Simulation summary

* hexagonal monocalcium aluminate: r2SCAN meta-GGA mass per unit volume 2.94 g/cm³, E_compound − E_competing phases 20 meV per atom, crystal binding energy relative to isolated atoms 6.25 eV/atom; vs measured: CaAl2O4 (P21/c): density = 2.98 g/cm³
* KBaFe3CoAs4 (space group Ccc2): r2SCAN meta-GGA mass per unit volume 5.53 g/cm³, E_compound − E_competing phases 13 meV per atom, crystal binding energy relative to isolated atoms 3.84 eV/atom, electronic DOS g(EF) 0.14 per eV per atom
* orthorhombic F6 Ni1 Pd2 (space group No. 58): r2SCAN+U mass per unit volume 5.45 g/cm³, E_compound − E_competing phases 17 meV per atom
* Ta2VFe2CoSb3 (space group P3m1): r2SCAN meta-GGA mass per unit volume 10.31 g/cm³, E_compound − E_competing phases 52 meV per atom, crystal binding energy relative to isolated atoms 4.88 eV/atom, electronic DOS g(EF) 0.54 per eV per atom
* Zr2GeO6 (space group P21/c): r2SCAN meta-GGA mass per unit volume 5.95 g/cm³, E_compound − E_competing phases 36 meV per atom, crystal binding energy relative to isolated atoms 6.67 eV/atom
* cubic As3 K2 Li1 O9 (space group No. 201): r2SCAN meta-GGA mass per unit volume 4.32 g/cm³, E_compound − E_competing phases 100 meV per atom, crystal binding energy relative to isolated atoms 4.05 eV/atom
* Nb10C7 (space group C2/m): r2SCAN meta-GGA mass per unit volume 7.60 g/cm³, E_compound − E_competing phases 48 meV per atom, crystal binding energy relative to isolated atoms 7.53 eV/atom, electronic DOS g(EF) 0.34 per eV per atom
* K3SbTe4 (space group I-43m): r2SCAN+rVV10 mass per unit volume 4.14 g/cm³, crystal binding energy relative to isolated atoms 2.76 eV/atom